Computed values

Hf<sub>4</sub>ZrTi<sub>2</sub>IrSi<sub>8</sub> (space group Pm) by r2SCAN+SOC (remark: doubtful: it includes the strain energy of another functional's geometry) → enthalpy of mixing ΔH<sub>mix</sub> from the Pm end members Hf<sub>4</sub>Ti<sub>3</sub>IrSi<sub>8</sub> and Hf<sub>4</sub>Zr<sub>3</sub>IrSi<sub>8</sub> -0.539 meV atom⁻¹